DFT results

crystal & symmetry & case & functional & remark & result \\
\hline
Ga3PAs2 & Imm2, #44 & at the lattice parameters of In3PAs2 & DFT-LDA & - & computed band gap 0.00 eV \\
Ni2Co3Si10 & Immm, #71 & +1% biaxial strain parallel to (001) & r²SCAN & - & longest distance from Ni to its first shell of neighbours 2.359 Å; strain normal to the (001) plane -0.797 % \\
monoclinic NaOH & - & -3% strain applied along the [100] axis & GGA-PBE & doubtful & lowest optical phonon at the zone centre (negative if imaginary) -102.3 cm⁻¹ \\
Ti2WHfSi4 & Pm, #6 & - & GGA-PBE & - & volume 15.3 Å³ per atom \\
PdNiGe & P63/mmc & - & rev-vdW-DF2 & - & density of states within about 0.2 eV of the Fermi level 0.600 states/eV per atom \\
NiTiZnO4 & Imma, #74 & - & HSE & - & largest spin moment on one atom 1.698 μB \\
SnSiWO6 & R3, #146 & +1% strain applied along the [0001] axis & PET-OMat-S (machine-learned potential) & - & volume 13.5 Å³ per atom \\
NbTa & Cmmm, #65 & strained +0.75% in shear between [010] and [001] & GGA-PBEsol & without LO-TO splitting & top optical phonon 168 cm⁻¹ \\